Computed values

When FeNiF6 (No. 148) is calculated with PBEsol, the average volume per atom is 11.9 A^3/atom.
When Mg2Pt2ZnIn (P-4m2) is calculated with LDA, the density of states within about 0.2 eV of the Fermi energy is 0.406 states/eV per atom.
We ran r2SCAN on ordered Ga0.25Sc0.75N (No. 12) and found that its mass per unit volume is 4.914 g/cm3, its mean nearest-neighbour distance is 2.198 angstrom, its cell length a is 10.38 angstrom, its unit cell dimension b is 3.143 angstrom, its unit-cell edge length c is 5.470 angstrom and its conventional-cell β is 99.11 degrees.
We ran r2SCAN on Pb4SnSe3Te2 (No. 107) (-2% (001) biaxial strain) and found that its average volume per atom is 30.8 A^3/atom.
We ran r2SCAN+D3(BJ) on C16H6Cl2N4 (No. 14) (remark: doubtful) and found that its harmonic average of the effective mass of holes over crystal directions is 3.172 m_e.
When Ni6PtPd (Fm-3m) is calculated with WC, the theoretical energy gap is 0.00 eV.
When Zn2Pd6B (No. 225) is calculated with PBEsol, the frequency of the lowest Γ-point optical mode (negative values denote imaginary frequencies) is -47.88 1/cm.
When InGeP (P63mc) (-3% biaxial strain in the (11-20) plane) is calculated with PBEsol (remark: doubtful), the E_strained − E_unstrained is 5.492 meV per atom.